Computed values

With HSE06, we obtain for calcium platinum fluoride (CaPtF5) [C2/c] a theoretical band gap of 2.97 eV. With HSE06, we obtain for promethium yttrium niobium oxide (PmYNb2O8) [I-4] (remark: 4f levels left out) a theoretical band gap of 5.53 eV.